{"formula": "zinc blende InAs", "sg": "F-43m, no. 216", "case": "C(As), defect charge of -1", "xc": "DFT-r2SCAN", "distance from C to In (the 4 nearest In) [Å]": 2.25}